1. Rb2MgZn2Se4 (space group C2/m): PET-OMat-S (machine-learned potential) shear modulus (Hill average) 14.08 GPa, Young's modulus (Hill average) 35.74 GPa, Poisson's ratio (Hill average) 0.269, longitudinal speed of sound in a polycrystal 3.216 km/s, transverse speed of sound in a polycrystal 1.808 km/s, elastic Debye temperature 198.4 K
2. Na₂LiRhCl₆ (space group R3), neutral Rh interstitial (Rhᵢ), 30-atom supercell, referenced to the pure elements: BEEF-vdW (remark: doubtful: it includes the strain energy of another functional's geometry) formation energy 2.42 eV
3. Mg₂Cd₂AsSe₂I (space group P1): r²SCAN volume 29.8 Å³/atom
4. Nb₂Pt₃ (space group C2/m), substitutional Ag on the Pt site (Ag_Pt) (next to 8 Nb and 4 Pt), site fraction 1/21: PBEsol density of states within about 0.4 eV of the Fermi level 0.630 states/eV per atom
5. Y₄As₂PSb (space group Cmmm): SCAN density of states within about 0.4 eV of the Fermi level 0.112 states/eV per atom
6. Hf₄AuSnN₂(112̄0) (space group P6̄m2), slab thickness = 4.8 Å: r²SCAN+SOC computed band gap 0.00 eV
7. GeSiC2 (space group R3m), neutral Si vacancy, 28-atom cell, from the pure elements: MACE-MPA-0+D3(BJ) (machine-learned potential) formation energy 2.94 eV
8. Hf₈CN₄ (space group R3̄m), substitutional S on the N site (S_N) (site 2 of 2), site fraction 1/8: r²SCAN density of states within about 0.4 eV of the Fermi level 0.427 states/eV per atom
9. Hg₃ZnTe₄(100) (space group I4̄2m), slab thickness = 9.6 Å: r²SCAN surface energy 0.39 J/m2
10. Mg4RhNi (space group P4/mmm), (110) surface, 8.8 Å film: TM work function 4.05 eV
11. Cs₂CdGeS₄ (space group I4̄): HSE06 electron effective mass 0.43 m_e
12. Zn₈N₄H₃F (space group C222): HSE06 density 5.875 g/cm³, mean distance to the nearest neighbour 2.011 Å, lattice constant a 5.726 Å, lattice constant b 10.33 Å, lattice constant c 5.743 Å, mean distance from F to its 4 nearest neighbours 2.160 Å
13. zirconium monosulfide (space group P4/nmm), substitutional Ti on the Zr site (Ti_Zr), site fraction 1/16: r²SCAN+D3(BJ)-ATM substitution energy 0.54 eV
14. magnesium boronitride (space group P6₃/m), neutral B interstitial (Bᵢ), 28 atoms per supercell: r²SCAN net spin moment of the cell 1 μB, largest spin moment on one atom 0.302 μB
15. Sc₄CS₃ (space group I4/mmm), substitutional Se on the S site (Se_S) (site 2 of 2), site fraction 1/12: r²SCAN lattice constant a 5.108 Å, lattice constant c 10.31 Å, mean distance from the doped site to its 6 nearest neighbours 2.637 Å, change in volume per atom 1.119 %
16. NbMo₂Pt (space group P4₂/mmc), neutral antisite Mo on the Pt sublattice (Mo_Pt), 32 atoms per supercell: r²SCAN+SOC density of states within about 0.4 eV of the Fermi level 0.979 states/eV per atom
17. Hg₄Se₃Te (space group Pmn2₁), neutral Hg-site vacancy (V_Hg) (site 1 of 3), 32 atoms per supercell: r²SCAN (remark: doubtful: the moment doesn't fit the electron count, so bands are partly filled on this k-mesh) computed gap between filled and empty levels 0.000 eV
18. Mg₃CdTi₄N₈ (space group P1): HSE06 (remark: doubtful: the cell and its end members may not have kept one structure) energy of mixing from CdTiN2 and MgTiN2 in the Pna21 structure 29.22 meV/atom
19. Sc2AlN (space group P63/mmc): MS-PBEl density of states within about 0.4 eV of the Fermi level 0.481 states/eV per atom
20. Y8GaTe4S3 (space group R-3m), Se substituting for Te (site 1 of 2), 1 in 8: PET-MAD-S 1.6 (machine-learned potential) substitution energy -0.81 eV
21. BiInSe₃(001) (space group Pnma), slab thickness = 13.5 Å: GAM ionization potential 5.38 eV
22. MnPdNiGa (space group I-4m2), (100) surface, 5.7 Å film: MGGAC computed band gap 0.00 eV
23. Ge₂Bi₂S₅ (space group P3̄m1): rVV10 lowest optical phonon at the zone centre (negative if imaginary) -88.57 cm⁻¹
24. Nb₃VGa₂C₂(112̄0) (space group P3m1), slab thickness = 4.6 Å: r²SCAN density of states within about 0.2 eV of the Fermi level 0.495 states/eV per atom